Crystal, Symmetry, System, Theory, Remark, Result
ordered Ta0.5Nb0.5As, Imm2, "neutral Ta on the Nb site, -2.4% biaxial strain in the (001) plane ({001} in the parent tetragonal cell), 36-atom supercell", HSE06, -, computed electronic gap between occupied and empty levels 0.000 eV
monoclinic LaNbO4, -, "Re incorporated on the Nb sublattice, site fraction 1/4", LDA, -, computed electronic gap between occupied and empty levels 0.197 eV
CsCdVCl6, P312, "neutral Xe interstitial, 27-atom supercell", LDA, -, computed electronic gap between occupied and empty levels 0.000 eV
chalcopyrite CdSnAs2, I-42d, "In incorporated on the Cd sublattice, with 25% indium", mTASK, -, computed electronic gap between occupied and empty levels 0.000 eV
InAlAsSb, P3m1, -, AM05, -, computed electronic gap between occupied and empty levels 0.000 eV
BaCuSb, P63/mmc, "Sn incorporated on the Sb sublattice, site fraction 1/8", PBEsol, -, computed electronic gap between occupied and empty levels 0.000 eV
In5AlAs6, P3m1, "neutral Al on the As site (site 4 of 6), 36-atom supercell", HSE06+D3(BJ), "doubtful: the moment doesn't fit the electron count, so bands are partly filled on this k-mesh", computed electronic gap between occupied and empty levels 0.000 eV; net μ_spin per cell 0.997 μB; maximum atom-resolved spin moment 0.062 μB
pyrochlore Ca2Ta2O7, -, "Co incorporated on the Ca sublattice, site fraction 1/8", DSH, -, computed electronic gap between occupied and empty levels 4.850 eV; net μ_spin per cell 3 μB; maximum atom-resolved spin moment 2.690 μB
In2Ga2PSb3, P3m1, "neutral P on the In site (next to 4 Sb), 32-atom supercell", optB88-vdW, -, computed electronic gap between occupied and empty levels 0.000 eV
ordered Ge0.75Si0.25C, P-6m2, "neutral Si vacancy, 32-atom supercell", HSE06+D3(BJ), -, computed electronic gap between occupied and empty levels 0.837 eV; net μ_spin per cell 0.000 μB; maximum atom-resolved spin moment 0.000 μB
BaTi2AlO6, Cm, "neutral F interstitial, 30-atom supercell", HISS, -, computed electronic gap between occupied and empty levels 2.677 eV; net μ_spin per cell 2 μB; maximum atom-resolved spin moment 0.786 μB
InGa3P3As, R3m, "neutral P on the Ga site (site 2 of 3), 32-atom supercell", HSE06, "doubtful: the step to a band edge, which was taken from another method's bands, may not hold here", computed electronic gap between occupied and empty levels 0.000 eV